According to PBEsol on r2SCAN+rVV10 geometries, a freestanding HfO2 membrane with (110) faces and 8 cation layers, derived from the monoclinic P21/c polymorph (3 H2O adsorbed on each surface per 38 Å² cell) (remark: not checked against measurements) has an energy with respect to the bulk monoclinic (P21/c) phase and isolated H2O at 0 K of -110.5 meV per cation. According to r2SCAN+rVV10, a polar o-phase (Pca21) ZrO2 (010) film with 6 layers of metal ions and vacuum on both sides (polarization along c, H2O adsorbed on both sides, 3 per side per 27 Å² surface cell) (remark: not checked against measurements) has an energy with respect to the bulk monoclinic (P21/c) phase and isolated H2O at 0 K of -115.8 meV per cation and a parent-crystal ΔE vs. bulk monoclinic (P21/c) of 34.8 meV per cation. According to r2SCAN on r2SCAN+rVV10 geometries, a vacuum-separated Hf0.5Zr0.5O2 (110) slab containing 2 cation planes and constructed from the tetragonal structure (space group P42/nmc) (Miller indices referred to a 3.6 × 3.6 × 5.2 Å cell, alternating Hf and Zr planes, 2 H2O adsorbed per 26 Å² cell on each surface) (remark: not checked against measurements) has an energy with respect to the bulk monoclinic (P21/c) phase and isolated H2O at 0 K of -98.3 meV per cation and a parent-crystal ΔE vs. bulk monoclinic (P21/c) of 114.1 meV per cation.